silicon carbide (space group P6_3/mmc, No. 194)
functional: GFN1-xTB (tight binding)
total-energy difference E − E_P63mc: 853.9 meV per atom

wurtzite zinc sulfide (space group P6_3mc, No. 186), wurtzite-type initial configuration
functional: PET-OMAD-S (machine-learned potential)
total-energy difference E − E_P63mc: 1.20 meV per atom

GaN (space group P-6m2)
functional: vdW-DF-cx
remark: doubtful: it includes the strain energy of another functional's geometry
total-energy difference E − E_P63mc: 640.5 meV per atom

tin disulfide (space group Fd-3m, No. 227)
functional: optB88-vdW
remark: doubtful: it includes the strain energy of another functional's geometry
total-energy difference E − E_P63mc: 2.78 meV per atom